First-principles data

formula; space group; system; method; remark; result
monoclinic HfO2(010) between Pt(111) electrodes; -; "Pt atom (bonded to 1 H at 1.76 Å and 9 Pt at 2.73 to 2.86 Å; bonded to the added H; 2.0 Å into the electrode from the electrode's outer plane) at interstitial H (3.8 Å into the electrode from the electrode's outer plane) in a stack"; LAK ΔSCF on r2SCAN geometries; "atoms' shifts narrowly missed their lab check; one small model of the interface; a lower structure may be missing"; Pt 4f XPS chemical shift from the mean line of the electrode interior in the defect-free stack 0.04 eV
Ag at the Σ13 symmetric tilt grain boundary of hcp Ru with boundary plane (31-40) and tilt axis [0001]; -; one solute atom per 0.83 nm²; r2SCAN meta-GGA; "not checked against measurements; the host has moments that may be an artifact"; E_seg^FS (substitutional site in bulk Ru → most stable site on either fracture surface, negative = bound) -2.58 eV
aluminium; Fm-3m, no. 225; H atom adsorption on the (111) surface, unreconstructed, with the B step (close-packed, with a triangular microfacet), on the vicinal (332) surface with terraces 13.1 Å wide, one H per 8.5 Å of step, with H at the step, bonded to 1 Al of the step's edge; DFT (PBEsol); -; "Δz above the unrelaxed step-edge atoms 1.39 Å; lateral offset from the unrelaxed step edge toward the lower terrace 0.77 Å; minimum H-Al distance 1.61 Å"
3C-carborundum; F-43m, no. 216; (P_Si–V_Si) defect complex, 3C polytype, charge 0, spin 3/2, about Cs symmetry; DD-PBE0 on HSE06 geometries; -; "net unpaired spin on all carbon atoms combined 2.84 electrons; net unpaired spin on all phosphorus atoms combined 0.01 electrons; net unpaired spin on all silicon atoms combined 0.15 electrons"
gas-phase ion-pair formation e⁻ + SnH3(hmds) → SnH3⁻ + hmds⁺ (rearranged) + e⁻; -; hmds: bis(trimethylsilyl)amido; r2SCAN-D4//ωB97X-D3(BJ); not checked against measurements; thermochemical threshold at 0 K 7.04 eV
gas-phase protolysis SiH(N(CH3)2)3 + CH3OH → Si(N(CH3)2)3(OCH3) + H2; -; -; PW6B95-D3(BJ)//ωB97X-D3(BJ); the same calculation in ωB97M-V missed its lab check on activation energies; enthalpy of activation at 298 K (singlet pathway, from separated reactants) 119.9 kJ mol⁻¹
hafnium zirconate; Pc, no. 7; (Mg_Hf–V_O) defect complex, on the O site with 2 Hf + 1 Zr neighbours at a mean 2.11 Å, net spin 1 μB at charge +1 and 0 μB at charge 0; HISS + one-dimensional multiphonon theory with HSE06 coupling; "one charge is never the lowest (negative U); the host also self-traps holes; near or past the s-wave limit, so it only shows fast capture; such values missed their lab check badly, and real capture can be far faster"; direct non-radiative multiphonon capture cross-section for holes at room temperature, defect initially in charge state 0 2.1e-14 cm²
the first transition state in the aqueous cleavage of the Si-N bond of SiF2-NH in the ring SiF2NH(SiH2NH) (a cluster model of silicon nitride) by F⁻; -; "3 further explicit waters, etchant at 1 mol/L, associative path; at this point: Si-F forms"; B3LYP-D4/C-PCM; -; "Si-N bond distance (bond to the leaving group) 1.705 Å; magnitude of the imaginary wavenumber 39 1/cm; length of the forming Si–F bond 3.011 Å; angle between the incoming and leaving groups at the reaction center 164 deg"
wolfram; Pm-3n, no. 223; Br at a vacancy trap site, the lowest of the inequivalent W sites, Br next to 10 W; r2SCAN+rVV10 on rescaled r2SCAN geometries; not checked against measurements; "interstitial Br–vacancy binding energy without zero-point correction (positive = attractive) 8.05 eV; zero-point-corrected vacancy binding energy E_bind of interstitial Br (ZPE from r2SCAN, positive when binding is favorable) 8.07 eV"
chlorine incorporated in place of oxygen in an amorphous In-Zn-O network (In-to-Zn ratio of 5 to 1); -; mean over sites; HSE06 (relaxed in HSE06); "a learned potential made the glass; not checked against measurements; a lower hop is often missed; one hop doesn't show how mobile it is"; lowest single-jump migration energy of Cl (charge +1) 1.98 eV
reaction MoCp2Cl2(g) + 10/3 N2O(g) → Mo(s) + 4/3 CpH(g) + 10/3 CO(g) + 10/3 N2(g) + 2 HCl(g); -; -; ωB97M-V with measured sublimation enthalpies; this method missed its lab check; ΔHr at 298 K -7.18 eV
amorphous Si3N4 with surface NH2 (4.3 nm⁻²) and NH (4.3 nm⁻²); -; band of the Si-N stretch of NH2 bonded to Hf and Si (one mode per cell) at the reacting site after the step N-H* + HfCl4 → N-HfCl3* + HCl, 1.2 nm² cell; DFT (PBEsol); "not checked against measurements; one small patch, and a learned potential made the glass; the product may have lower forms"; IR band intensity per simulation cell (electric field along the surface normal) 4.2 km/mol
amorphous phase of In-Ga-Zn-O with 2:3:1 cation stoichiometry; -; "Ga atom (bonded to 4 O; to 5 O without the defect; 2.50 Å from the defect) at an O vacancy (charge +2; the missing O was bonded to 1 In and 2 Ga; nearest metals In at 1.9 Å, Ga at 2.5 Å, Ga at 2.6 Å, Ga at 3.0 Å and Ga at 3.3 Å)"; r2SCAN meta-GGA; "such values missed their lab check; a learned potential made the glass"; "⁷¹Ga quadrupolar coupling constant C_Q 17.6 MHz; electric field gradient asymmetry parameter 0.42"
TaH2I3 + SiH4 → TaH3I2 + SiH3I (gas-phase ligand exchange); -; -; r2SCAN-D4//ωB97X-D3(BJ); not checked against measurements; ΔrH(298 K) 85.8 kJ mol⁻¹
amorphous phase of In-Ga-Zn-O with 1:3:2 cation stoichiometry; -; "O atom (of a hydroxyl; neighbours Ga at 1.91 Å (which has 5 O), Zn at 2.07 Å (5 O); H at 0.971 Å; 0.97 Å from the defect) at interstitial H (charge +1; as a hydroxyl; nearest metals Ga at 2.3 Å, Ga at 2.4 Å, Zn at 2.5 Å, Zn at 2.9 Å and Ga at 3.1 Å)"; r2SCAN ΔSCF; "a learned potential made the glass; includes a lasting rearrangement of the glass; without the cell's charged background, about 0.2 eV higher per unit of positive charge"; O 1s BE shift vs. mean O BE of the defect-free film 0.69 eV
gas-phase formation of Zn(OH)2 and C2H6 from Zn(C2H5)(OH) and H2O by protonolysis; -; -; r2SCAN-D4//ωB97X-D3(BJ); -; ΔrH(298 K) -54.3 kJ mol⁻¹
the reaction SiH3N(CH3)2* → SiH2N(CH3)2* + H* on Si-terminated C54-TiSi2(111) precovered with 13.2 F per nm²; -; 1.36 nm² cell; r2SCAN+rVV10//rev-vdW-DF2; "the same calculation in rev-vdW-DF2 missed its lab check on clean surfaces' barriers; the layer has a lower arrangement that the search missed; the barrier may be too high, as the path starts above the reactants' lowest state; the surface itself rearranges; counts from the reactant's rearranged layer; the top may be too high, as its layer is in a higher form than the reactant's; the search may have missed a lower arrangement of the layer; may include a further rebuilding of the surface; the layer is metastable; any barrier to entering the layer is left out"; transition-state energy referenced to the vapor-phase reactant -0.47 eV
amorphous Zr2Al2O7; -; reaction Al-O + H2 → Al-H + H-O of one molecule with one Al-O bond, at one 1.73 Å bond picked as typical, with the attacked Al bonded to 4 O, and the leaving O to 2 Al and 1 Zr at angles of 117° and 130° to the bond; PBE0-D3(BJ) on r2SCAN+rVV10 geometries; "a learned potential made the glass; the attacked bond doesn't fully break"; "theoretical band gap Eg at Γ for the transition structure 4.83 eV; theoretical Γ-point electronic gap of the cell in the reaction's final state 5.41 eV"
hydroxylated α-Al2O3(0001), with 15.3 bridging OH per nm²; -; "band of the torsion of CH3 bonded to Si (mixed with the skeletal bend at OH bonded to two Al; skeletal bend at Al bonded to six O; 4 modes per cell) at the reacting site before the step O-SiMe3* + AlMe3 → O-AlMe2* + SiMe4 (earlier: SiMe3(NMe2) binds at O-H and loses NMe2 as HNMe2), 1.4 nm² cell"; rev-vdW-DF2; "such values missed their lab check in r2SCAN+rVV10; less sure, as it couples to atoms that were held"; intensity-weighted band center in the harmonic approximation 332 1/cm
amorphous phase of In-Ga-Zn-O with 3:2:1 cation stoichiometry; -; "Ga atom (bonded to 4 O; 3.14 Å from the defect) at interstitial H (charge -1; as a hydroxyl; nearest metals Zn at 2.2 Å, Zn at 2.4 Å, Zn at 2.5 Å, In at 3.0 Å and In at 3.1 Å)"; r2SCAN meta-GGA; "such values missed their lab check; a learned potential made the glass; the structure isn't a minimum in HSE06; it may ionize in a larger cell; metals trap two of the electrons, and in HSE06 such forms are almost never as stable as charge +1"; "⁷¹Ga quadrupolar coupling constant C_Q 14.2 MHz; electric field gradient asymmetry parameter 0.66"
Cu on Al sites at the coincidence-matched bcc Ta(110)/NiAl(110) interface; -; one solute atom per 0.70 nm², matched at 2:3 surface cells, rotated by 0°, Ta strained by 0.1% and 0.1%; DFT (PBEsol); "the same calculation in r2SCAN missed its lab check; an idealized interface, with no sites tried inside the Ta; the conductor would break within itself first"; Rice-Wang ΔW_sep per solute, solute retained on the cleaved NiAl surface (< 0 embrittling) 0.22 eV
α-quartz germanium oxide; -; Au_Ge, with the pure elements as reservoirs; r2SCAN with HSE06 band edges; not checked against measurements; "formation energy (EF = Eg/2) 8.18 eV; stable charge state q at midgap EF -1 e"
c-boron nitride; -; (Si_B–V_N) defect complex, charge -1, spin 1/2, about C1 symmetry, nucleus: B with 3 N at 1.54 to 1.61 Å and 1 Si at 2.02 Å, 2.7 Å from the atom with the most spin; PBEsol on HSE06 geometries; -; "a_iso(¹¹B) 48.5 MHz; ¹¹B anisotropic hyperfine constant b (A∥ = a + 2b) 7.26 MHz; ¹¹B nuclear quadrupole coupling eQV_zz/h -1.88 MHz; site spin magnetisation (Voronoi-cell integration) 0.095 electrons"
amorphous SiO2 with a surface OH density of 4.1 nm⁻²; -; "reaction O-H* + O-SiMe(OMe)2* → (O)2SiMe(OMe)* + MeOH (later ligand exchange; following O-H* + SiMe(OMe)3 → O-SiMe(OMe)2* + MeOH; the grafted Si is bonded to one O of the surface), 1.45 nm² cell"; transition-state theory on HSE06-D3(BJ)//r2SCAN+rVV10 with a CCSD(T) cluster correction; "r2SCAN+rVV10 missed its lab check on barriers; one patch of a glass that a learned potential made"; "log_10 of the elementary rate constant k in s⁻¹ for passage over the barrier at T = 100 °C -5.7; log_10 of the elementary rate constant k in s⁻¹ for passage over the barrier at T = 200 °C -2.1; log_10 of the elementary rate constant k in s⁻¹ for passage over the barrier at T = 300 °C 0.3; log_10 of the elementary rate constant k in s⁻¹ for passage over the barrier at T = 400 °C 1.9"